DFT results

HSE06 hybrid DFT predicts that the Hf_Ge-Hf_Ge complex in α-quartz germanium dioxide [P3121] (charge +1, spin 1/2, about C1 symmetry, nucleus: Ge with 4 O at 1.72 to 1.75 Å, 3.68 Å from the atom with the most spin) (remark: a lower, rearranged state exists; the sign means little, as η is near 1) has an e²qQ/h of ⁷³Ge of 17.9 MHz and a ηQ of 0.93.